Computed values

formula, space group, system, functional, mean density of states in a window of roughly ±0.4 eV centred on EF [states/eV per atom]
Hf2TlC, P63/mmc, "S substituting for C, 25% S", r2SCAN meta-GGA, 0.344